First-principles data

HSE06 predicts that the CdLiPSe4(100) surface [I-4, no. 82] (film 15.4 angstroms in thickness) has a calculated band gap of 2.90 eV.
HISS predicts that ZnFe8 [I4/mmm, no. 139] has a calculated band gap of 0.00 eV.
HSEsol gives the InCo2Hf2(100) surface [P4/mbm, no. 127] (film 7.1 angstroms in thickness) a calculated band gap of 0.00 eV.
Experimentally, bulk SnNi2Nb (Heusler, Fm-3m) has a band gap of 0 eV (a metal, no gap). GAM gives the Heusler SnNi2Nb(110) surface (film 13.0 angstroms in thickness) a calculated band gap of 0.00 eV.